- Si(100)-(2×1), with one OH and one H on each dimer, and every OH on the same side of the row versus amorphous SiO2 with 4.1 OH per nm², initial uptake of Mo(CO)6 with no inhibitor, precursor pressure of 10 Pa: transition-state theory on ωB97M-V//r²SCAN+rVV10 (no better than guessing on published processes) (remark: r2SCAN+rVV10 missed its lab check on sticking probabilities; first steps on ideal surfaces, not a film's selectivity; one patch of a glass that a learned potential made; the slab has a lower form; this approach missed its lab check on selectivity) log10 of the uptake rate on hydroxylated Si over that on SiO2 (150 °C) -7.2, log10 of the uptake rate on hydroxylated Si over that on SiO2 (250 °C) -5.8, log10 of the uptake rate on hydroxylated Si over that on SiO2 (350 °C) -4.9